Simulation summary

We ran PBEsol on TiGe3O8 in C2/m, No. 12 (biaxially strained by +1% in the (010) plane) and found that its conduction-band effective mass is 1.18 mₑ.
When Ag4FCl3 in P4/mmm, No. 123 (biaxially strained by -1% in the (110) plane) is calculated with GFN1-xTB (tight binding), the conduction-band effective mass is 0.86 mₑ.
We ran PBEsol on HfZr2TiO8 in I-42m, No. 121 (uniaxial strain ∥ [110]: +1.5%, transverse dimensions constant) (remark: doubtful) and found that its conduction-band effective mass is 2.81 mₑ.
When ScAl5N6 in P3m1 is calculated with SCAN, the conduction-band effective mass is 0.97 mₑ.